Within PBEsol at r²SCAN's lattice, a Va_O-Al_Y pair in C-type Y₂O₃ (q = -2, point group C1) is found to have a mean distance from Al to 2 O neighbours (for the defect's Al) of 1.853 Å.